DFT results

| formula | space group | theory | remark | mh* (harmonic average over directions) [m0] |
|---|---|---|---|---|
| K5PdAgO2 | P4/mmm | DFT (r2SCAN) | doubtful: the gap is so narrow that the bands may be inverted | 2.726 |
| CsTlSnF6 | P312 | DFT (PBEsol) | doubtful | 5.009 |